gaseous ZnPh2 (name: diphenylzinc) was studied in ωB97X-D3(BJ), where its r(Zn-C) (center to ligand) equals 1.933 Å and its angle between two Zn–C bonds equals 180 deg.
Within PBE0-D3(BJ), gaseous ZnMe(OPh) is found to have a Zn-C bond length (central atom to ligand) of 1.901 Å, a Zn-O bond length (central atom to ligand) of 1.783 Å, an IAO partial charge of the central Zn atom of 1.28 e and a net Bader charge on the Zn center of 1.01 e.
Within PBE0-D3(BJ), gaseous ZnMe(OtBu) is found to have a Zn-C bond length (central atom to ligand) of 1.905 Å, a Zn-O bond length (central atom to ligand) of 1.769 Å, an IAO partial charge of the central Zn atom of 1.27 e and a net Bader charge on the Zn center of 0.99 e.
Within PBE0-D3(BJ), gaseous [ZnMe(NMe2)]2 is found to have a Zn-C bond length (central atom to ligand) of 1.946 Å, a Zn-N bond length (central atom to ligand) of 2.033 Å, an IAO partial charge of the central Zn atom of 1.28 e, a net Bader charge on the Zn center of 0.98 e and a d(M···M), M = central atom of 2.879 Å.
Within ωB97X-D3(BJ), the protonolysis reaction Zn(C$_{2}$H$_{5}$)$_{2}$ + CH$_{3}$CH(CH$_{3}$)OH → Zn(CH$_{3}$CH(CH$_{3}$)O)(C$_{2}$H$_{5}$) + C$_{2}$H$_{6}$ in the gas phase is found to have a r(Zn–C) of the reacting bond in the first reactant of 1.96 Å, a MBO(Zn–C) for the reacting bond in the first reactant of 0.97, a q$_{Hirshfeld}$(Zn) in the first reactant of 0.48 e, a length of the reacting H–O bond in the second reactant of 0.96 Å and a Mayer bond order (MBO) of the reactive H–O bond in the second reactant of 0.98.
Within ωB97X-D3(BJ), gaseous ZnMeI (name: iodo(methyl)zinc) is found to have a distance between the zinc and carbon atoms of 1.934 Å, a distance between the zinc and iodine atoms of 2.416 Å and a ∠C–Zn–I of 180 deg.
gaseous ZnEt(OMe)⁻ (doublet, anion of: ethyl(methoxo)zinc) was studied in ωB97X-D3(BJ) (remark: the ion is at best metastable), where its r(Zn-C) (center to ligand) equals 2.036 Å, its distance between the zinc and oxygen atoms equals 1.902 Å and its ∠C–Zn–O equals 120 deg.
gaseous ZnMe(SH)⁺ (doublet, cation of: methyl(sulfanyl)zinc) was studied in ωB97X-D3(BJ), where its distance between the zinc and carbon atoms equals 1.919 Å, its distance between the zinc and sulfur atoms equals 2.362 Å and its ∠C–Zn–S equals 180 deg.
Within ωB97X-D3(BJ), gaseous ZnEt(OSiH3)⁺ (doublet, cation of: ethyl(siloxo)zinc) is found to have a r(Zn-C) (center to ligand) of 2.121 Å, a distance between the zinc and oxygen atoms of 1.730 Å and a ∠C–Zn–O of 176 deg.
gaseous Zn(nBu)Cl was studied in PBE0-D3(BJ), where its Zn-C bond length (central atom to ligand) equals 1.927 Å, its Zn-Cl bond length (central atom to ligand) equals 2.096 Å, its IAO partial charge of the central Zn atom equals 1.20 e and its net Bader charge on the Zn center equals 0.91 e.
Within PBE0-D3(BJ), gaseous [Zn(tBu)2]2 is found to have a Zn-C bond length (central atom to ligand) of 1.975 Å, an IAO partial charge of the central Zn atom of 1.10 e, a net Bader charge on the Zn center of 0.78 e and a d(M···M), M = central atom of 3.195 Å.
gaseous Zn(iPr)⁻ (singlet, anion of: isopropylzinc) was studied in ωB97X-D3(BJ), where its r(Zn-C) (center to ligand) equals 2.197 Å.